{"compound": "SiF adsorbed on Si-terminated Mo5Si3(110)", "method": "r²SCAN+rVV10//rev-vdW-DF2", "remark": "the same calculation in rev-vdW-DF2 missed its lab check", "formation energy relative to HF(g), SiH4(g) and H2(g) [eV]": -1.69}
{"compound": "a-InGaO (In:Ga = 1:5)", "system": "O atom (bonded to 3 Ga at 1.82 to 1.89 Å), defect-free, quenched sample 2", "method": "HSE06 on r²SCAN geometries", "remark": "such values missed their lab check; a learned potential made the glass", "C_Q (e²qQ/h) of ¹⁷O [MHz]": 5.91}